Simulation summary

| Formula | Case | Functional | Remark | Summed spin population Σρ(Pt) [electrons] | Summed spin population Σρ(Si) [electrons] | Summed spin population Σρ(Sn) [electrons] |
|---|---|---|---|---|---|---|
| silicon-I | (Pt_Si + Sn_Si) complex, charge -1, spin 1/2, about C1 symmetry | r²SCAN on HSE06 geometries | sensitive to the k-mesh | 0.21 | 0.78 | 0.01 |